DFT results

Formula	Space group	Theory	Volume per atom [Å3/atom]
monoclinic KNaMgSnSe₄	P2/c	r2SCAN+rVV10	25
Sc2VO4	P-1	r²SCAN	11